crystal  symmetry  case  functional  remark  frequency of the lowest Γ-point optical mode (negative values denote imaginary frequencies) [1/cm]
NpIr2Si2 (neptunium iridium silicide)  P4/nmm  +1.5% uniaxial deformation along [001]  PET-OMat-S (machine-learned potential)  not the ground state  60.12
intermetallic MgTaRuAu  F-43m  -  DFT (PBEsol)  -  96.85
Ni9ZnAs2  P4/mmm  -  DFT (PBEsol)  -  92.27
W2Nb2C3 (tungsten niobium carbide)  C2/m  -  MACE-MPA-0 (machine-learned potential)  -  83.70
ordered ZrGa0.75Al0.25  Pmm2  -  DFT (PBEsol)  -  63.11
ordered AlP0.5As0.5  P-4m2  -  DFT (PBEsol)  -  114.0
half-Heusler YNiBi  F-43m  +2% biaxial strain in the (001) plane  optB88-vdW  -  137.4
CaCoGe (calcium cobalt germanide)  P4/nmm  -  HSE12s  -  150.6
CoInGe (cobalt indium germanide)  P4/nmm  -  MACE-MPA-0 (machine-learned potential)  -  70.09
C34H26  P-1  at 0.5 GPa  rVV10  -  60.68
Ni3Ir4  I4/mmm  -  MACE-MPA-0 (machine-learned potential)  -  61.05
intermetallic Co7Cu  Imm2  -  EAM (force field)  -  92.93